Calculated properties

a-In–Ga–Zn–O with cation ratio In:Ga:Zn = 1:2:1, H atom (of a hydroxyl; nearest O at 0.967 and 2.51 Å; its O has Ga at 1.90 Å (which has 4 O), Ga at 1.95 Å (5 O)) at interstitial H (charge +1; as a hydroxyl; nearest metals Ga at 2.4 Å, Ga at 2.5 Å, Zn at 2.9 Å, In at 3.1 Å and Ga at 3.2 Å) / LAK on r²SCAN geometries (remark: such values missed their lab check, which had only other elements; a learned potential made the glass) / ²H quadrupolar coupling constant (C_Q) 0.295 MHz / asymmetry parameter of the nuclear quadrupole interaction 0.08
a-In–Ga–Zn–O with cation ratio In:Ga:Zn = 2:1:1, H atom (of a hydroxyl; nearest O at 0.981 and 2.07 Å; its O has Ga at 1.91 Å (which has 4 O), Zn at 2.00 Å (4 O), In at 2.47 Å (7 O)) at interstitial H (charge -1; as a hydroxyl; nearest metals Ga at 2.2 Å, Zn at 2.3 Å, In at 2.4 Å, In at 3.0 Å and In at 3.0 Å) / LAK on r²SCAN geometries (remark: such values missed their lab check, which had only other elements; a learned potential made the glass; it may ionize in a larger cell; metals trap two of the electrons, and in HSE06 such forms are almost never as stable as charge +1) / ²H quadrupolar coupling constant (C_Q) 0.250 MHz / asymmetry parameter of the nuclear quadrupole interaction 0.05
amorphous Ga-Zn oxide (Ga:Zn = 2:1), H atom (neighbours Zn at 1.63 Å (which has 3 O), Ga at 1.77 Å (4 O); nearest O at 2.35 and 2.54 Å) at an O vacancy holding two H (charge 0; as two H on metals; the missing O was bonded to 2 Ga and 2 Zn; nearest metals Zn at 1.7 Å, Ga at 2.0 Å, Ga at 2.2 Å, Zn at 2.4 Å and Zn at 3.5 Å) / LAK on r²SCAN geometries (remark: such values missed their lab check, which had only other elements; a learned potential made the glass) / ²H quadrupolar coupling constant (C_Q) 0.072 MHz / asymmetry parameter of the nuclear quadrupole interaction 0.24
a-In–Ga–Zn–O with cation ratio In:Ga:Zn = 3:1:1, H atom (neighbours Zn at 1.57 Å (which has 4 O), In at 1.98 Å (5 O); nearest O at 2.42 and 2.63 Å) at interstitial H (charge -1; as H on metal; nearest metals Zn at 1.6 Å, In at 2.0 Å, In at 2.7 Å, Ga at 3.1 Å and In at 3.4 Å) / r²SCAN (remark: such values missed their lab check, which had only other elements; a learned potential made the glass; usually not the lowest form at this charge) / ²H quadrupolar coupling constant (C_Q) 0.069 MHz / asymmetry parameter of the nuclear quadrupole interaction 0.43
amorphous In-Ga-Zn oxide (In:Ga:Zn = 5:1:3), H atom (of a hydroxyl; nearest O at 0.992 and 1.78 Å; its O has In at 2.21 Å (which has 6 O), In at 2.24 Å (5 O), In at 2.37 Å (6 O)) at interstitial H (charge +1; as a hydroxyl; nearest metals Ga at 2.5 Å, In at 2.6 Å, In at 2.6 Å, In at 2.9 Å and In at 3.1 Å) / HSE06 on r²SCAN geometries (remark: such values missed their lab check, which had only other elements; a learned potential made the glass) / ²H quadrupolar coupling constant (C_Q) 0.217 MHz / asymmetry parameter of the nuclear quadrupole interaction 0.04
a-In–Ga–Zn–O with cation ratio In:Ga:Zn = 1:1:2, H atom (neighbours Zn at 1.64 Å (which has 3 O), Zn at 1.78 Å (4 O); nearest O at 2.44 and 2.52 Å) at an O vacancy with one H 2.1 Å away (charge -1; as H on metal; the missing O was bonded to 2 Ga and 1 Zn; the metals nearest to the vacant site are Ga at 1.4 Å, Ga at 1.4 Å, Zn at 2.1 Å, In at 3.1 Å and Zn at 3.1 Å) / r²SCAN (remark: such values missed their lab check, which had only other elements; a learned potential made the glass; metals trap two of the electrons, and in HSE06 such forms are almost never as stable as charge +1; the sign means little, as η is near 1) / ²H quadrupolar coupling constant (C_Q) 0.039 MHz / asymmetry parameter of the nuclear quadrupole interaction 0.91
amorphous In-Ga oxide (In:Ga = 2:1), H atom (of a hydroxyl; nearest O at 0.982 and 1.83 Å; its O has In at 2.10 Å (which has 6 O), In at 2.12 Å (6 O)) at interstitial H (charge +1; as a hydroxyl; nearest metals In at 2.5 Å, In at 2.5 Å, In at 2.6 Å, In at 2.9 Å and Ga at 3.0 Å) / HSE06 on r²SCAN geometries (remark: such values missed their lab check, which had only other elements; a learned potential made the glass) / ²H quadrupolar coupling constant (C_Q) 0.238 MHz / asymmetry parameter of the nuclear quadrupole interaction 0.08
a-InZnO (In:Zn = 5:1), H atom (neighbours Zn at 1.75 Å (which has 4 O), In at 2.06 Å (5 O), In at 2.13 Å (5 O), In at 2.30 Å (4 O); nearest O at 2.41 and 2.47 Å) at an O vacancy with one H 3.4 Å away (charge -1; as H on metal; the missing O was bonded to 3 In and 1 Zn; the metals nearest to the vacant site are In at 1.7 Å, In at 2.0 Å, In at 2.4 Å, In at 2.5 Å and Zn at 3.7 Å) / HSE06 on r²SCAN geometries (remark: such values missed their lab check, which had only other elements; a learned potential made the glass; the structure isn't a minimum in HSE06; it may ionize in a larger cell; metals trap two of the electrons, and in HSE06 such forms are almost never as stable as charge +1) / ²H quadrupolar coupling constant (C_Q) 0.022 MHz / asymmetry parameter of the nuclear quadrupole interaction 0.77